Computed values

Task: estimate the DFT-LDA result for Ag₂YbP₂ [P3̄m1, #164] (at the lattice parameters of YbZn₂P₂).
Answer: D(E) averaged from about 0.2 eV below to about 0.2 eV above EF 0.709 states/eV per atom

Task: estimate the HSE06 hybrid DFT result for PbMo₃Nb₃Ge [R3, #146].
Answer: D(E) averaged from about 0.2 eV below to about 0.2 eV above EF 0.328 states/eV per atom, GH 103.0 GPa, Young's modulus E in the Hill approximation 266.5 GPa, elastic stiffness c11 348.6 GPa, elastic stiffness c12 143.2 GPa and elastic stiffness c13 154.4 GPa

Q: What does r2SCAN meta-GGA give for BaLa2Ir [R-3m] (-1% biaxial strain in the (0001) plane)?
A: The D(E) averaged from about 0.2 eV below to about 0.2 eV above EF is 0.886 states/eV per atom, the mean magnitude of the group velocity on the Fermi surface is 3.119 10⁵ m/s, the strain energy per atom is 1.702 meV atom⁻¹ and the mean in-plane stress σ∥ (positive = tensile) is -0.623 GPa.

Task: estimate the PBEsol+SOC result for PdSrSb [P6₃/mmc, #194].
Answer: D(E) averaged from about 0.2 eV below to about 0.2 eV above EF 0.887 states/eV per atom

Task: estimate the DFT (PBEsol) result for TaIrNi2 [P4/mmm] (on the lattice of TaCoNi2).
Answer: D(E) averaged from about 0.2 eV below to about 0.2 eV above EF 0.245 states/eV per atom, mean magnitude of the group velocity on the Fermi surface 3.254 10⁵ m/s, GH 181.1 GPa, Young's modulus E in the Hill approximation 474.7 GPa, elastic stiffness c11 612.1 GPa and elastic stiffness c12 413.4 GPa

Q: What does DFT-LDA give for B2 TaRu [Pm-3m]?
A: The D(E) averaged from about 0.2 eV below to about 0.2 eV above EF is 1.481 states/eV per atom and the mean magnitude of the group velocity on the Fermi surface is 3.463 10⁵ m/s.

Task: estimate the DFT (PBEsol) result for InAu₂Gd₂ [P4/mbm, #127].
Answer: D(E) averaged from about 0.2 eV below to about 0.2 eV above EF 0.726 states/eV per atom, spin polarisation in the vicinity of the Fermi level -17.90 %, GH 34.81 GPa, Young's modulus E in the Hill approximation 92.06 GPa, elastic stiffness c11 123.1 GPa and elastic stiffness c12 69.33 GPa

Q: What does DFT (PBEsol) give for Cu₃Ta₅ [P4/mmm, #123]?
A: The D(E) averaged from about 0.2 eV below to about 0.2 eV above EF is 0.722 states/eV per atom.

Q: What does HSE06 hybrid DFT give for Ni3InSn3 [Cm] (on the lattice of Ni3PdSn3)?
A: The D(E) averaged from about 0.2 eV below to about 0.2 eV above EF is 0.311 states/eV per atom.

Task: estimate the HSE06 hybrid DFT result for PdRhO₂ [R3̄m, #166] (-1.6% strain applied along the [0001] axis).
Answer: D(E) averaged from about 0.2 eV below to about 0.2 eV above EF 0.090 states/eV per atom

Task: estimate the GW (G₀W₀@PBE) result for bcc Sb.
Answer: D(E) averaged from about 0.2 eV below to about 0.2 eV above EF 0.609 states/eV per atom and mean magnitude of the group velocity on the Fermi surface 14.56 10⁵ m/s

Task: estimate the DFT (PBEsol) result for SnPd₆Hf [P4/mmm, #123] (at the lattice parameters of HfRh₆Sn).
Answer: D(E) averaged from about 0.2 eV below to about 0.2 eV above EF 0.172 states/eV per atom

Experimentally, Fe (Im-3m) has an ordered moment of 2.2 μB (bcc, for Fe, 0 K, neutron diffraction) and a magnetic anisotropy constant of 0.05 MJ/m³ (α, K1).
Q: What does DFT-LDA give for bcc Fe?
A: The D(E) averaged from about 0.2 eV below to about 0.2 eV above EF is 0.987 states/eV per atom, the mean magnitude of the group velocity on the Fermi surface is 4.256 10⁵ m/s, the spin polarisation in the vicinity of the Fermi level is 36.30 %, the maximum atom-resolved spin moment is 2.008 μ_B, the magnetocrystalline anisotropy K per atom (K > 0 for an easy axis) is 0.000 meV atom⁻¹ and the volumetric magnetocrystalline anisotropy Kmc (positive for easy axis, negative for easy plane) is 0.000 MJ/m³.

Task: estimate the v2-sregTM result for WNi5Al4 [P4/mmm] (+3% biaxial strain in the (001) plane, other dimensions held).
Answer: D(E) averaged from about 0.2 eV below to about 0.2 eV above EF 0.633 states/eV per atom

Q: What does DFT (PBEsol) give for MoSrS₃ [Pm3̄m, #221] (P = 1.5 GPa)?
A: The D(E) averaged from about 0.2 eV below to about 0.2 eV above EF is 0.492 states/eV per atom.

Task: estimate the r2SCAN meta-GGA result for NbF₄ [I4/mmm, #139] (under biaxial strain of +3% in the (001) plane) (remark: doubtful: the average over energy may be far from the value at the Fermi level itself, and can even change the other way).
Answer: D(E) averaged from about 0.2 eV below to about 0.2 eV above EF 0.358 states/eV per atom

Task: estimate the SG4 result for CuAg₈ [C2/m, #12] (under biaxial strain of +1.5% in the (100) plane).
Answer: D(E) averaged from about 0.2 eV below to about 0.2 eV above EF 0.257 states/eV per atom

Q: What does TPSS give for AuZrMg [P4/nmm, #129]?
A: The D(E) averaged from about 0.2 eV below to about 0.2 eV above EF is 0.357 states/eV per atom.

Task: estimate the DFT-LDA result for InTe [Fm-3m] (+2% uniaxial strain along [110]).
Answer: D(E) averaged from about 0.2 eV below to about 0.2 eV above EF 0.438 states/eV per atom, mean magnitude of the group velocity on the Fermi surface 10.52 10⁵ m/s, strain energy per atom 1.532 meV atom⁻¹ and uniaxial stress (tension positive) 0.908 GPa

Task: estimate the DFT-LDA result for PtMo₂W [Amm2, #38].
Answer: D(E) averaged from about 0.2 eV below to about 0.2 eV above EF 0.831 states/eV per atom

Task: estimate the r2SCAN meta-GGA result for GeSiC [I4̄m2, #119] (under biaxial strain of -1.5% in the (001) plane).
Answer: D(E) averaged from about 0.2 eV below to about 0.2 eV above EF 0.174 states/eV per atom, strain energy per atom 4.445 meV atom⁻¹ and mean in-plane stress σ∥ (positive = tensile) -2.625 GPa

Task: estimate the optB88-vdW result for Sc4Sb2PSe [P4/mmm].
Answer: D(E) averaged from about 0.2 eV below to about 0.2 eV above EF 0.299 states/eV per atom

Q: What does r2SCAN+D4+SOC give for InB3N3Sb [Cm]?
A: The D(E) averaged from about 0.2 eV below to about 0.2 eV above EF is 0.167 states/eV per atom.

Q: What does vdW-DF-C09 give for Ti₂TaC [Cmmm, #65]?
A: The D(E) averaged from about 0.2 eV below to about 0.2 eV above EF is 0.753 states/eV per atom and the mean magnitude of the group velocity on the Fermi surface is 2.613 10⁵ m/s.

Task: estimate the HSE06 hybrid DFT result for Ag₂Cu₄MoTi [P4̄m2, #115].
Answer: D(E) averaged from about 0.2 eV below to about 0.2 eV above EF 0.392 states/eV per atom, spin polarisation in the vicinity of the Fermi level -7.20 % and maximum atom-resolved spin moment 2.924 μ_B

Task: estimate the DFT (PBEsol) result for SrCaPd2Al4Si2 [C2] (+2.4% biaxial strain in the (100) plane, other dimensions held).
Answer: D(E) averaged from about 0.2 eV below to about 0.2 eV above EF 0.297 states/eV per atom, strain energy per atom 13.26 meV atom⁻¹ and mean in-plane stress σ∥ (positive = tensile) 4.437 GPa

Q: What does r2SCAN meta-GGA give for SnMnScN [P6̄m2, #187]?
A: The D(E) averaged from about 0.2 eV below to about 0.2 eV above EF is 0.285 states/eV per atom, the spin polarisation in the vicinity of the Fermi level is -24.00 % and the maximum atom-resolved spin moment is 3.997 μ_B.

Task: estimate the HSE12s result for Sc3CoGa3Ge2 [P-62m] (-1.5% uniaxial strain along [1-100]).
Answer: D(E) averaged from about 0.2 eV below to about 0.2 eV above EF 0.204 states/eV per atom, strain energy per atom 2.071 meV atom⁻¹ and uniaxial stress (tension positive) -2.624 GPa

Q: What does MS1 give for V₂Ti₂Si₂C [Cm, #8] (P = 6 GPa)?
A: The D(E) averaged from about 0.2 eV below to about 0.2 eV above EF is 0.589 states/eV per atom.

Q: What does optB88-vdW give for AuPtCa₂ [Amm2, #38]?
A: The D(E) averaged from about 0.2 eV below to about 0.2 eV above EF is 0.357 states/eV per atom and the mean magnitude of the group velocity on the Fermi surface is 6.689 10⁵ m/s.

Q: What does r2SCAN meta-GGA give for CoZr₂Ge [P2₁/m, #11] (under biaxial strain of +1% in the (010) plane)?
A: The D(E) averaged from about 0.2 eV below to about 0.2 eV above EF is 0.919 states/eV per atom, the strain energy per atom is 1.823 meV atom⁻¹ and the mean in-plane stress σ∥ (positive = tensile) is 1.639 GPa.

Task: estimate the DFT (PBEsol) result for Ni₃Pd₃Co₄ [P3m1, #156] (-2% strain applied along the [112̄0] axis).
Answer: D(E) averaged from about 0.2 eV below to about 0.2 eV above EF 1.145 states/eV per atom, spin polarisation in the vicinity of the Fermi level -67.35 %, maximum atom-resolved spin moment 1.877 μ_B, strain energy per atom 4.339 meV atom⁻¹ and uniaxial stress (tension positive) -6.205 GPa